{"compound": "GaPbBO4", "space_group": "Pnma, #62", "system": "silicon atom occupying a gallium lattice site (SiGa), site fraction 1/4", "method": "HSE06", "remark": "doubtful: it includes the strain energy of another functional's geometry", "energy of substitution [eV]": -0.45}